Task: estimate the r2SCAN+rVV10 result for Si2H6/β-Si3N4(0001) with 6.0 OH and 6.0 NH per nm² (not dissociated, surface concentration 0.67E14 cm-2) (remark: the surface is metastable, as it has a lower form).
Answer: vacuum level shift on adsorption -0.12 eV